DFT results

DFT (PBEsol) predicts that the (10-10) surface of Ca2Au6Sb [P-3m1] (22.0 Å film) has a surface energy of 0.92 J/m².